Calculated properties

TPSS gives ZnIn2Se4 [#39] (remark: doubtful: it includes the strain energy of another functional's geometry) a ΔEf of -0.58 eV/atom. GLLB-SC predicts that AuScO2 [#194] has a harmonic average of the effective mass of holes over crystal directions of 0.747 m0. SevenNet-l3i5 (machine-learned potential) predicts that Ir2ZnGa2 [#139] has an atomic volume of 16.5 Å³ per atom. GGA-PBEsol gives Ta3Sn [#194] a theoretical density of 14.90 g/cc, a mean distance to the closest neighbouring atom of 2.845 angstrom, a lattice parameter a of 5.896 angstrom, a lattice constant c of 4.898 angstrom and an average nearest-neighbor distance at the 12-coordinate Ta site of 2.958 angstrom. GGA-PBEsol gives TaNbBi2 [Cm] a lowest zone-center optical phonon frequency (negative if imaginary) of 56.90 1/cm. GGA-PBE gives HfOs [#221] a near-Fermi-level density of states (DOS, window half-width ≈ 0.2 eV) of 0.140 states/eV per atom. GGA-PBEsol predicts that Si3GeSn2 [#119] (at 3 GPa) (remark: without LO-TO splitting) has a highest-frequency Γ mode without LO–TO splitting of 382 1/cm. GGA-PBEsol gives ordered Sc0.25Al0.5Ga0.25N [#8] (at 7.5 GPa) an atomic volume of 11.1 Å³ per atom.